DFT results

At the DFT (PBEsol) level, PdCdGa4Bi4 (C222) (at 4.5 GPa) shows an a-axis length of 6.501 angstrom, a cell length b of 11.77 angstrom, a unit-cell parameter c of 6.014 angstrom, a calculated density of 9.629 g/cm³, a ⟨dNN⟩ of 2.752 angstrom and a mean bond length between the Pd site and its 8 nearest neighbours of 2.752 angstrom. At the DFT (PBEsol) level, hcp copper (at 6 GPa) shows an a-axis length of 2.495 angstrom, a unit-cell parameter c of 4.075 angstrom, a calculated density of 9.603 g/cm³, a ⟨dNN⟩ of 2.495 angstrom, a min. Cu–1NN distance of 2.495 angstrom and a d_max from Cu to its first coordination shell of 2.495 angstrom. In the lab, Cu (fcc, Fm-3m) at ambient pressure shows a density of 8.9 g/cm³. According to DFT (PBEsol), ordered In0.5Al1.5O3 (R32) has an a-axis length of 4.959 angstrom, a unit-cell parameter c of 26.79 angstrom, a calculated density of 5.094 g/cm³, a ⟨dNN⟩ of 1.894 angstrom, a min. In–1NN distance of 2.079 angstrom and a d_max from In to its first coordination shell of 2.238 angstrom. According to DFT (PBEsol), Ge2Sb2Se2Te3 (Cm) has an a-axis length of 13.09 angstrom, a cell length b of 5.850 angstrom, a unit-cell parameter c of 9.290 angstrom, a calculated density of 6.098 g/cm³, a ⟨dNN⟩ of 2.746 angstrom and a β angle of the conventional unit cell of 134.7 deg. At the DFT (PBEsol) level, Ba2CaWS6 (I4/m) (-1% biaxial strain in the (001) plane) shows an a-axis length of 6.809 angstrom, a unit-cell parameter c of 10.32 angstrom, a calculated density of 4.796 g/cm³, a ⟨dNN⟩ of 2.546 angstrom, a min. S–1NN distance of 2.347 angstrom and a d_max from S to its first coordination shell of 2.416 angstrom. At the PBE+D3(BJ) level, ordered Hf0.5Zr0.5S2 (C2/m) shows an a-axis length of 13.07 angstrom, a cell length b of 3.615 angstrom, a unit-cell parameter c of 6.263 angstrom, a calculated density of 5.088 g/cm³, a ⟨dNN⟩ of 2.539 angstrom and a β angle of the conventional unit cell of 118.6 deg. At the DFT (PBE) level, O4SnTi (Pnc2) (-1.6% uniaxial strain along [010]) shows an a-axis length of 5.130 angstrom, a cell length b of 4.625 angstrom, a unit-cell parameter c of 5.793 angstrom, a calculated density of 5.570 g/cm³, a ⟨dNN⟩ of 1.926 angstrom and a min. O–1NN distance of 1.852 angstrom. At the DFT (PBEsol) level, O6Pb2SbTa (Amm2) shows an a-axis length of 8.122 angstrom, a cell length b of 6.210 angstrom, a unit-cell parameter c of 6.084 angstrom, a calculated density of 8.800 g/cm³ and a ⟨dNN⟩ of 2.055 angstrom. At the DFT (PBE) level, Ca2In2O5 (Ima2) (+1% biaxial strain in the (001) plane) shows an a-axis length of 15.38 angstrom, a cell length b of 5.992 angstrom, a unit-cell parameter c of 5.784 angstrom, a calculated density of 4.857 g/cm³, a ⟨dNN⟩ of 2.154 angstrom and a min. In–1NN distance of 2.059 angstrom. According to DFT (PBEsol), MgO4SiZn (Imma) (-1.6% biaxial strain in the (001) plane) has an a-axis length of 5.539 angstrom, a cell length b of 5.667 angstrom, a unit-cell parameter c of 8.668 angstrom, a calculated density of 4.438 g/cm³, a ⟨dNN⟩ of 1.850 angstrom and a min. Zn–1NN distance of 2.017 angstrom. At the DFT (PBEsol) level, CHf2Mo2N3 (P-6m2) (-3% uniaxial strain along [11-20]) shows an a-axis length of 2.966 angstrom, a unit-cell parameter c of 11.45 angstrom, a calculated density of 11.70 g/cm³, a ⟨dNN⟩ of 2.208 angstrom, a min. Hf–1NN distance of 2.238 angstrom and a d_max from Hf to its first coordination shell of 2.248 angstrom. At the DFT (PBEsol) level, AlAs4GaIn2 (Pm) (+0.5% uniaxial strain along [100]) shows an a-axis length of 7.201 angstrom, a cell length b of 4.135 angstrom, a unit-cell parameter c of 20.43 angstrom, a calculated density of 5.127 g/cm³, a ⟨dNN⟩ of 2.498 angstrom and a min. Al–1NN distance of 2.451 angstrom. According to DFT (PBEsol), AlInN4Sc2 (R-3m) (-1% uniaxial strain along [0001]) has an a-axis length of 3.151 angstrom, a unit-cell parameter c of 30.06 angstrom, a calculated density of 5.546 g/cm³, a ⟨dNN⟩ of 2.186 angstrom, a min. Sc–1NN distance of 2.203 angstrom and a d_max from Sc to its first coordination shell of 2.225 angstrom. According to DFT (PBE), Al3GaO8Zn2 (Cm) (-3% uniaxial strain along [001]) has an a-axis length of 17.43 angstrom, a cell length b of 3.176 angstrom, a unit-cell parameter c of 5.240 angstrom, a calculated density of 4.719 g/cm³, a ⟨dNN⟩ of 1.905 angstrom and a min. Ga–1NN distance of 1.824 angstrom. At the DFT (PBEsol) level, zinc blende gallium mononitride shows an a-axis length of 4.497 angstrom, a calculated density of 6.117 g/cm³, a ⟨dNN⟩ of 1.947 angstrom, a min. Ga–1NN distance of 1.947 angstrom and a d_max from Ga to its first coordination shell of 1.947 angstrom. When GaN (F-43m) is measured, a = 4.5 Å (zincblende, 298 K) and the density is 6.095 g/cm³ (zincblende). According to DFT (PBE), Se5TaV (I4mm) has an a-axis length of 6.662 angstrom, a unit-cell parameter c of 11.91 angstrom, a calculated density of 3.939 g/cm³, a ⟨dNN⟩ of 2.374 angstrom, a min. Se–1NN distance of 2.342 angstrom and a d_max from Se to its first coordination shell of 2.482 angstrom.